Computed values

Ag2HgGeSe2S2 (C2), (100) surface by r2SCAN meta-GGA => ionization energy 5.2 eV
TeF6 (Pnma), (110) surface by r2SCAN+rVV10 => E_surf 0.1 J m-2
Mg4CdTe5 (P3m1) by r2SCAN's bands fitted to HSE06's (with spin-orbit coupling) => HSE06 band gap of the underlying bands, including spin–orbit coupling 2.21 eV
Cd2ZnSe3 (Cc) by strained cells' levels (r2SCAN, without spin-orbit coupling) => hole deformation potential 1.9 eV
Al2SiTe (I-42d) by HSEsol => net spin moment 0.0 μB/atom
Mn2FeSbO6 (P21/c) by Boltzmann equation in r2SCAN+U (remark: without scattering by spins) => κ_L,max/κ_L,min at room temperature from the r²SCAN+U phonon BTE 1.10, smallest principal value of the lattice thermal conductivity tensor at room temperature from the Boltzmann transport equation with r²SCAN+U 3.07 W m⁻¹ K⁻¹, r2SCAN+U BTE lattice thermal conductivity κ_lat at room temperature, averaged over x, y and z 3.26 W m⁻¹ K⁻¹, average lattice thermal conductivity at room temperature for a grain size of 50 nm (r2SCAN+U) 2.4 W m⁻¹ K⁻¹
TiAl3C3 (P63/mmc) by r2SCAN meta-GGA => volume per atom 11 Å^3/atom
Ca3GeN (Pm-3m) by r2SCAN, harmonic => square root of the one-axis MSD of germanium atoms at 298 K calculated with the r²SCAN functional 0.114 angstrom
LiCu2AsS4 (I-42m) by HSE06 hybrid DFT => volume per atom 19 Å^3/atom
ZrOSe (P213) by r2SCAN meta-GGA => bulk elastic modulus 133 GPa
pyrochlore LHO by r2SCAN+rVV10 => crystal density 8.00 g/cm^3, signed distance to the hull of all other phases (positive above) -72 meV/atom, cohesive energy 7.70 eV/atom; vs measured: density = 7.84 g/cm³ (pyrochlore)
Ca2Pb3Bi3 (Pmmm) by r2SCAN meta-GGA => volume per atom 30 Å^3/atom
Y4Ga2O (P21/m), (11-1) surface by GGA-PBEsol => WF 3.3 eV
Cs3Mo2Br9 (P63/mmc) by an independent-particle absorption spectrum (r2SCAN+U+rVV10) => theoretical maximum solar cell efficiency for a film 30 nm thick 0.4 %
Mn6Fe7 (R-3m) by r2SCAN meta-GGA => redness minus yellowness (a* − b*) -3.6
AlSbSe3 (Cmc21) by HSE06+D3 => theoretical E_g^dir 2.04 eV, crystal density 4.91 g/cm^3, signed distance to the hull of all other phases (positive above) 59 meV/atom
TiMn (Pm-3m), ISPIN = 1 by r2SCAN meta-GGA => E_form 0.0 eV/atom
Sc3Rh4Zn (R-3m), (11-23) surface by r2SCAN meta-GGA => WF 3.8 eV
LiMg3Zn (Cmcm) by r2SCAN meta-GGA => theoretical band gap 0.0 eV
Gd2Si2O7 (P21/c) by Boltzmann equation in r2SCAN (remark: without scattering by spins) => r2SCAN anisotropy ratio (max/min) of the lattice thermal conductivity κ_L at room temperature 1.47, lattice thermal conductivity along the least conductive direction at room temperature (r2SCAN) 2.30 W m⁻¹ K⁻¹
HfMn6Ge6 (P6/mmm) by r2SCAN meta-GGA => G-modulus 103 GPa, modulus of elasticity 251 GPa
SrPbO2 (C2/c), (11-1) surface by r2SCAN meta-GGA => E_surf 0.4 J m-2
ZrSnTe4 (Cmc21), temperature: 300, mass of: Zr, mass: 178.5 by Boltzmann equation in r2SCAN+rVV10, with Zr's mass set to 178.5 (remark: relaxed again to a volume 10% larger than its try's) => relative coherence contribution to the lattice thermal conductivity at room temperature (BTE, r2SCAN, one element's mass changed) 1.76 %, relative weight of four-phonon processes in the scattering of heat-conducting phonons at room temperature after changing the mass of one atomic species (r2SCAN Boltzmann transport) 4.9 %, mean free path above which phonons carry half of the heat at room temperature (Boltzmann transport equation, r²SCAN, altered mass for one element) 41.0 nm, r2SCAN phonon thermal conductivity in the a direction at room temperature from Boltzmann transport theory with one element's mass artificially altered 5.29 W m⁻¹ K⁻¹, phonon thermal conductivity along the b axis at room temperature from r²SCAN Boltzmann transport calculations with the mass of one atomic species modified 0.79 W m⁻¹ K⁻¹, c-axis lattice thermal conductivity at room temperature from the Boltzmann transport equation in r2SCAN with the atomic mass of one element altered 1.83 W m⁻¹ K⁻¹
MnFeAl (P4/nmm) by r2SCAN meta-GGA => crystal density 5.70 g/cm^3, signed distance to the hull of all other phases (positive above) 45 meV/atom, cohesive energy 4.02 eV/atom, Fermi-level density of states 0.51 per eV per atom